Simulation summary

| crystal | space group | system | method | result |
|---|---|---|---|---|
| ThSi2-type YSi2 | I41/amd | +2.4% biaxial strain in the (001) plane | PBEsol | electronic DOS in a window of about ±0.2 eV centered on the Fermi energy 0.467 states/eV per atom; energy relative to the unstrained structure 5.323 meV/atom; mean in-plane normal stress in the tension-positive convention 1.659 GPa |
| GeTa2 | No. 139 | - | AM05 | electronic DOS in a window of about ±0.2 eV centered on the Fermi energy 0.483 states/eV per atom; average electron speed at the Fermi level 5.379 10⁵ m/s |
| S3SeTiV | No. 6 | - | r²SCAN+rVV10 | electronic DOS in a window of about ±0.2 eV centered on the Fermi energy 0.327 states/eV per atom; spin polarization around the Fermi energy 76.11 %; Voigt–Reuss–Hill shear modulus 26.89 GPa; modulus of elasticity (Hill average) 65.79 GPa; largest local spin magnetic moment μ_spin 1.189 μ_B; Poisson's ratio (Voigt–Reuss–Hill average) 0.223 |
| Co2PtNiSi2 | P-4m2 | - | PBEsol | electronic DOS in a window of about ±0.2 eV centered on the Fermi energy 0.599 states/eV per atom; Voigt–Reuss–Hill shear modulus 78.26 GPa; modulus of elasticity (Hill average) 208.7 GPa; C11 309.1 GPa; C12 177.9 GPa; C13 138.2 GPa |